We ran r2SCAN meta-GGA on orthorhombic Ga5 In1 La12 (space group Immm, orthorhombic) and found that its mean Bader effective charge Q_B of La is 0.85 e, its mean Bader effective charge Q_B of In is -2.07 e and its mean Bader effective charge Q_B of Ga is -1.63 e.
When monoclinic Fe1 Pd6 (space group C2/m, monoclinic) is calculated with r2SCAN meta-GGA, the mean Bader effective charge Q_B of Fe is 0.87 e and the mean Bader effective charge Q_B of Pd is -0.15 e.
We ran r2SCAN+U on trigonal F6 Mg1 Mn1 Ni1 (space group P-31c, trigonal) and found that its mean Bader effective charge Q_B of Mg is 1.79 e, its mean Bader effective charge Q_B of Ni is 1.48 e, its mean Bader effective charge Q_B of Mn is 1.69 e and its mean Bader effective charge Q_B of F is -0.83 e.
We ran r2SCAN meta-GGA on orthorhombic As2 Co1 (space group Pnnm, orthorhombic) and found that its mean Bader effective charge Q_B of Co is 0.15 e and its mean Bader effective charge Q_B of As is -0.08 e.
We ran r2SCAN meta-GGA on monoclinic C1 Ge2 Pu2 Tc2 (space group C2/m, monoclinic) and found that its mean Bader effective charge Q_B of Pu is 1.41 e, its mean Bader effective charge Q_B of Tc is -0.01 e, its mean Bader effective charge Q_B of Ge is -0.72 e and its mean Bader effective charge Q_B of C is -1.36 e.
We ran r2SCAN+U+rVV10 on rhombohedral I8 Mn3 Na1 (space group R-3m, rhombohedral) and found that its mean Bader effective charge Q_B of Na is 0.84 e, its mean Bader effective charge Q_B of Mn is 1.22 e and its mean Bader effective charge Q_B of I is -0.56 e.
When Li3CeBi2Se6 (space group C2/m) is calculated with r2SCAN meta-GGA, the mean Bader effective charge Q_B of Li is 0.91 e, the mean Bader effective charge Q_B of Ce is 1.80 e, the mean Bader effective charge Q_B of Bi is 1.17 e and the mean Bader effective charge Q_B of Se is -1.15 e.
We ran r2SCAN meta-GGA on tetragonal Ga1 Hf1 Rh2 (space group I4/mmm, tetragonal) and found that its mean Bader effective charge Q_B of Rh is -1.00 e, its mean Bader effective charge Q_B of Hf is 1.73 e and its mean Bader effective charge Q_B of Ga is 0.27 e.
When orthorhombic In1 Mg3 Pt2 (space group Cmmm, orthorhombic) is calculated with r2SCAN meta-GGA, the mean Bader effective charge Q_B of Mg is 1.58 e, the mean Bader effective charge Q_B of Pt is -2.07 e and the mean Bader effective charge Q_B of In is -0.59 e.
When monoclinic Cs3 Eu1 P2 S8 (space group P2₁, monoclinic) is calculated with r2SCAN+rVV10, the mean Bader effective charge Q_B of Cs is 0.83 e, the mean Bader effective charge Q_B of Eu is 1.77 e, the mean Bader effective charge Q_B of P is 1.66 e and the mean Bader effective charge Q_B of S is -0.95 e.
We ran r2SCAN meta-GGA on tetragonal Ba1 In6 Sn1 (space group P4/mmm, tetragonal) and found that its mean Bader effective charge Q_B of Ba is 1.30 e, its mean Bader effective charge Q_B of In is -0.15 e and its mean Bader effective charge Q_B of Sn is -0.40 e.
We ran r2SCAN+rVV10 on rhombohedral As1 Bi3 S3 Te3 (space group R3m, rhombohedral) and found that its mean Bader effective charge Q_B of Bi is 1.07 e, its mean Bader effective charge Q_B of As is 0.42 e, its mean Bader effective charge Q_B of Te is -0.30 e and its mean Bader effective charge Q_B of S is -0.90 e.